First-principles data

| formula | space group | system | method | result | lab value |
|---|---|---|---|---|---|
| β-cristobalite SiO2 (110) | I-42d, No. 122 | 8.9 Å thick | PBE0@PBE | ionisation energy 9.97 eV | SiO2 (amorphous): ionisation energy = 9.4 eV |
| CdI2-type SnSe2 | - | isolated sheet, 2 ML | PBE+D3(BJ) | cleavage energy 0.37 J m⁻² | - |